DFT results

crystal	space group	functional	result
SnCoSe3	P21/m	r2SCAN+rVV10	mean Bader basin volume (Co) 10.8 Å³; mean Bader basin volume (Sn) 19.7 Å³; mean Bader basin volume (Se) 25.7 Å³
inverse perovskite PbNd3N	-	r2SCAN+rVV10	interband ε2 (0.5 eV) 24; interband ε2 (0.75 eV) 3.3; interband ε2 (1 eV) 22; interband ε2 (1.25 eV) 27; interband ε2 (1.5 eV) 21; interband ε2 (2 eV) 14
PdRhZr4	P4/mmm	r2SCAN	field gradient Vzz (Rh) -3.79 ×10²¹ V/m²; field gradient's asymmetry (Rh) 0.00; field gradient Vzz (Pd) -5.43 ×10²¹ V/m²; field gradient's asymmetry (Pd) 0.00; quadrupole coupling size (Pd) 86.7 MHz; highest NQR line (Pd) 26.0 MHz
HfMg14Ca	P-6m2	r2SCAN	permittivity at 633 nm (ε1) -22; permittivity at 633 nm (ε2) 18